DFT results

TmMgAg in P6̄2m by PBE => D_calc 7.25 g cm⁻³, energy above the convex hull of competing phases -33 meV atom⁻¹, total DOS at the Fermi energy 0.78 per eV per atom
Gd(OH)Se in P2₁/m by r²SCAN+rVV10 => ΔEf -2.17 eV atom⁻¹